First-principles data

crystal	system	method	remark	result
polar orthorhombic (Pca21) Hf0.5Zr0.5O2 with La on 6.25% of the cation sites and W on 3.12% of the cation sites	stress-free, one quasi-random Zr15Hf14La2WO64 cell, lowest unconstrained path found for polarization reversal in 32 formula units	DFT-LDA	not checked against measurements	energy barrier to polarisation reversal, ΔE_b 24.5 meV per formula unit
polar orthorhombic (Pca21) HfO2 with Y on 6.25% of the cation sites and W on 3.12% of the cation sites	stress-free, one quasi-random Hf29Y2WO64 cell, uniform polarization reversal with the polar and spacer layers swapping roles	GGA-PBEsol	not checked against measurements; another path to the same state is lower	energy barrier to polarisation reversal, ΔE_b 79.6 meV per formula unit
wurtzite ZnO doped with 8.33% Ca on the cation sites	(0001) film, +2% biaxial strain, Zn₄₄Ca₄O₄₈ SQS cell, homogeneous polarization switching via the h-BN-like structure	DFT-LDA	not checked against measurements	energy barrier to polarisation reversal, ΔE_b 142.4 meV per formula unit; energy of the switched state referenced to the as-built state, dopants staying on the same sites -0.1 meV per formula unit; P_s along c (ΔP/2) 74.0 μC/cm2
AlN (wurtzite), Ca content 8.33% and Sn content 8.33% of cation sites	stress-free, one Al₄₀Ca₄Sn₄N₄₈ SQS, homogeneous ferroelectric reversal along the path through the layered-hexagonal nonpolar reference	r2SCAN+rVV10	not checked against measurements	energy barrier to polarisation reversal, ΔE_b 241.9 meV per formula unit; energy of the switched state referenced to the as-built state, dopants staying on the same sites 6.4 meV per formula unit; P_s along c (ΔP/2) 127.1 μC/cm2